Calculated properties

formula	symmetry	system	method	remark	result
Nb1 Ni1 Pd1	Pmmm	SL with (m, n) = (1, 1)	r2SCAN	-	D<sub>calc</sub> 9.992 g/cc; mean nearest-neighbour (NN) spacing 2.660 Å; a-axis length 2.822 Å; length of lattice vector b 3.687 Å; length of lattice vector c 8.244 Å; average distance from Pd to its 12 nearest neighbors 2.745 Å
Ta3Fe2	I4/mmm	-	PBEsol	-	D<sub>calc</sub> 14.56 g/cc; mean nearest-neighbour (NN) spacing 2.641 Å; a-axis length 3.105 Å; length of lattice vector c 15.49 Å; average distance from Fe to its 9 nearest neighbors 2.610 Å
Cu2 Lu1 Sc1 Si2	P-3m1	SL with (m, n) = (1, 1)	r2SCAN	-	D<sub>calc</sub> 6.697 g/cc; mean nearest-neighbour (NN) spacing 2.531 Å; a-axis length 4.055 Å; length of lattice vector c 7.021 Å; average distance from Lu to its 12 nearest neighbors 2.985 Å; average distance from Sc to its 12 nearest neighbors 2.869 Å
Fe2 Si1 V1	F-43m	-	PBEsol	doubtful	D<sub>calc</sub> 6.995 g/cc; mean nearest-neighbour (NN) spacing 2.450 Å; a-axis length 5.658 Å; average distance from Fe to its 8 nearest neighbors 2.450 Å
Hf1 O6 Pb2 Zr1	Amm2	SL with (m, n) = (2, 2)	r2SCAN	-	D<sub>calc</sub> 8.975 g/cc; mean nearest-neighbour (NN) spacing 2.099 Å; a-axis length 16.50 Å; length of lattice vector b 5.861 Å; length of lattice vector c 5.971 Å; average distance from Hf to its 6 nearest neighbors 2.088 Å
As1 Ba2 Sb1 Sn1	P2<sub>1</sub>/m	-	r2SCAN	-	D<sub>calc</sub> 5.000 g/cc; mean nearest-neighbour (NN) spacing 2.938 Å; length of lattice vector b 4.668 Å; interaxial angle β in the conventional cell 108.2 deg; mean nearest-neighbor distance d<sub>NN</sub>(As) 2.683 Å
IrRhCo8	P2/m	1 + 1 superlattice	PBEsol	-	D<sub>calc</sub> 11.38 g/cc; mean nearest-neighbour (NN) spacing 2.440 Å; a-axis length 6.137 Å; length of lattice vector b 2.542 Å; length of lattice vector c 7.427 Å; interaxial angle β in the conventional cell 105.0 deg
BaSrSe4Te2	P-4	1 + 1 superlattice	HSE06	-	D<sub>calc</sub> 5.733 g/cc; mean nearest-neighbour (NN) spacing 2.772 Å; a-axis length 7.475 Å; length of lattice vector c 4.127 Å; average distance from Ba to its 14 nearest neighbors 3.642 Å; average distance from Sr to its 14 nearest neighbors 3.581 Å
Co1 Mn2 Ni1 Si2	Pmc2<sub>1</sub>	SL with (m, n) = (1, 1)	PBEsol	-	D<sub>calc</sub> 6.892 g/cc; mean nearest-neighbour (NN) spacing 2.295 Å; a-axis length 3.535 Å; length of lattice vector b 6.798 Å; length of lattice vector c 5.688 Å; average distance from Co to its 4 nearest neighbors 2.230 Å
Ag2 As1 S4 Sn1	P1	-	r2SCAN	-	D<sub>calc</sub> 5.279 g/cc; mean nearest-neighbour (NN) spacing 2.428 Å; a-axis length 4.036 Å; length of lattice vector b 6.525 Å; length of lattice vector c 6.730 Å; average distance from S to its 6 nearest neighbors 2.799 Å
Au1 In3 Pd1	P2/m	SL with (m, n) = (1, 1)	r2SCAN	-	D<sub>calc</sub> 10.15 g/cc; mean nearest-neighbour (NN) spacing 2.761 Å; a-axis length 5.635 Å; length of lattice vector b 4.619 Å; length of lattice vector c 8.143 Å; interaxial angle β in the conventional cell 90.99 deg
Li1 Na1 S4 Ti2	P2/m	SL with (m, n) = (1, 1)	r2SCAN	-	D<sub>calc</sub> 3.074 g/cc; mean nearest-neighbour (NN) spacing 2.522 Å; a-axis length 6.037 Å; length of lattice vector b 3.479 Å; length of lattice vector c 6.529 Å; interaxial angle β in the conventional cell 90.09 deg
Ir2 Rh2 Ta1 Ti1 Zn2	P-4m2	SL with (m, n) = (1, 1)	r2SCAN	-	D<sub>calc</sub> 13.68 g/cc; mean nearest-neighbour (NN) spacing 2.654 Å; a-axis length 4.188 Å; length of lattice vector c 6.576 Å; average distance from Ta to its 12 nearest neighbors 2.770 Å; average distance from Ti to its 12 nearest neighbors 2.753 Å
Sc3Cu2	P-3m1	-	r2SCAN	-	D<sub>calc</sub> 4.461 g/cc; mean nearest-neighbour (NN) spacing 2.686 Å; a-axis length 4.493 Å; length of lattice vector c 5.579 Å; average distance from Cu to its 8 nearest neighbors 2.774 Å
La1 Os4 Y1	Pmma	SL with (m, n) = (2, 2)	PBEsol	-	D<sub>calc</sub> 15.04 g/cc; mean nearest-neighbour (NN) spacing 2.759 Å; a-axis length 5.274 Å; length of lattice vector b 5.377 Å; length of lattice vector c 7.702 Å; average distance from Y to its 16 nearest neighbors 3.155 Å
Au3 Rh1 Ti2	P4mm	-	r2SCAN	-	D<sub>calc</sub> 13.46 g/cc; mean nearest-neighbour (NN) spacing 2.725 Å; a-axis length 3.365 Å; length of lattice vector c 8.606 Å; average distance from Ti to its 10 nearest neighbors 2.787 Å
Au2 Li2 S1 Se1	Amm2	SL with (m, n) = (1, 1)	HSE06	-	D<sub>calc</sub> 5.994 g/cc; mean nearest-neighbour (NN) spacing 2.392 Å; a-axis length 5.844 Å; length of lattice vector b 4.623 Å; length of lattice vector c 10.64 Å; average distance from Se to its 4 nearest neighbors 2.464 Å
Cu2 In2 Pd1 Pt1 Zr2	P-4m2	SL with (m, n) = (1, 1)	r2SCAN	-	D<sub>calc</sub> 10.09 g/cc; mean nearest-neighbour (NN) spacing 2.802 Å; a-axis length 4.575 Å; length of lattice vector c 6.607 Å; average distance from Pd to its 8 nearest neighbors 2.819 Å; average distance from Pt to its 8 nearest neighbors 2.824 Å
Cu1 In1 S1 Se1	Pm	SL with (m, n) = (2, 2)	r2SCAN	-	D<sub>calc</sub> 5.263 g/cc; mean nearest-neighbour (NN) spacing 2.379 Å; a-axis length 5.638 Å; length of lattice vector b 4.022 Å; length of lattice vector c 8.054 Å; interaxial angle β in the conventional cell 90.12 deg
Sn3 Te1	P4/mmm	-	PBEsol	-	D<sub>calc</sub> 6.888 g/cc; mean nearest-neighbour (NN) spacing 3.065 Å; a-axis length 4.335 Å; length of lattice vector c 6.207 Å; average distance from Te to its 6 nearest neighbors 3.078 Å
Bi1 Hf3 In1 Mn1 Zr3	P-6	SL with (m, n) = (1, 1)	r2SCAN	-	D<sub>calc</sub> 10.21 g/cc; mean nearest-neighbour (NN) spacing 2.845 Å; a-axis length 8.013 Å; length of lattice vector c 3.476 Å; average distance from Zr to its 2 nearest neighbors 2.612 Å; average distance from Hf to its 2 nearest neighbors 3.035 Å
Ti2TaWMo2Co2	Pmm2	1 + 1 superlattice	PBEsol	-	D<sub>calc</sub> 11.05 g/cc; mean nearest-neighbour (NN) spacing 2.639 Å; a-axis length 3.156 Å; length of lattice vector b 4.262 Å; length of lattice vector c 8.608 Å; average distance from W to its 14 nearest neighbors 2.826 Å
Co4Mn2GaSi	P4/nmm	2 + 2 superlattice	PBEsol	-	D<sub>calc</sub> 8.408 g/cc; mean nearest-neighbour (NN) spacing 2.403 Å; a-axis length 3.947 Å; length of lattice vector c 11.24 Å; average distance from Ga to its 8 nearest neighbors 2.450 Å; average distance from Si to its 8 nearest neighbors 2.397 Å
Cd1 Mg2 Ti1	P4/mmm	-	PBEsol	-	D<sub>calc</sub> 4.513 g/cc; mean nearest-neighbour (NN) spacing 2.970 Å; a-axis length 4.200 Å; length of lattice vector c 4.358 Å; average distance from Cd to its 12 nearest neighbors 3.007 Å
Br1 Ce1 Se1	P4/nmm	-	PBEsol	-	D<sub>calc</sub> 6.547 g/cc; mean nearest-neighbour (NN) spacing 2.954 Å; a-axis length 4.401 Å; length of lattice vector c 7.831 Å; average distance from Br to its 8 nearest neighbors 3.090 Å
Al1 Sn2 Y2	Immm	-	r2SCAN	-	D<sub>calc</sub> 5.773 g/cc; mean nearest-neighbour (NN) spacing 2.960 Å; a-axis length 4.250 Å; length of lattice vector b 6.642 Å; length of lattice vector c 9.011 Å; average distance from Al to its 8 nearest neighbors 3.074 Å
Bi2 Cl1 I1 Se2	P3m1	SL with (m, n) = (1, 1)	r2SCAN+D3(BJ)	-	D<sub>calc</sub> 6.344 g/cc; mean nearest-neighbour (NN) spacing 2.926 Å; a-axis length 4.163 Å; length of lattice vector c 12.88 Å; average distance from I to its 3 nearest neighbors 3.243 Å; average distance from Cl to its 3 nearest neighbors 2.933 Å
Ni3 W1	P4/mmm	-	r2SCAN	-	D<sub>calc</sub> 12.62 g/cc; mean nearest-neighbour (NN) spacing 2.494 Å; a-axis length 2.627 Å; length of lattice vector c 6.862 Å; average distance from W to its 12 nearest neighbors 2.611 Å
Cr2 Fe1 Ga1	Immm	-	r2SCAN	-	D<sub>calc</sub> 8.367 g/cc; mean nearest-neighbour (NN) spacing 2.419 Å; a-axis length 2.878 Å; length of lattice vector b 3.884 Å; length of lattice vector c 8.151 Å; average distance from Ga to its 14 nearest neighbors 2.621 Å
Ag1 Cu4 Ni1	Amm2	-	PBEsol	-	D<sub>calc</sub> 9.647 g/cc; mean nearest-neighbour (NN) spacing 2.512 Å; a-axis length 3.653 Å; length of lattice vector b 3.660 Å; length of lattice vector c 10.84 Å; average distance from Cu to its 12 nearest neighbors 2.573 Å
Te2 Ti1 Zr1	P-6m2	SL with (m, n) = (2, 2)	r2SCAN	-	D<sub>calc</sub> 7.175 g/cc; mean nearest-neighbour (NN) spacing 2.849 Å; a-axis length 3.745 Å; length of lattice vector c 15.02 Å; average distance from Zr to its 6 nearest neighbors 2.921 Å; average distance from Ti to its 6 nearest neighbors 2.809 Å
Zr4FeCo	I422	-	r2SCAN	-	D<sub>calc</sub> 7.175 g/cc; mean nearest-neighbour (NN) spacing 2.702 Å; a-axis length 6.257 Å; length of lattice vector c 5.671 Å; average distance from Zr to its 15 nearest neighbors 3.176 Å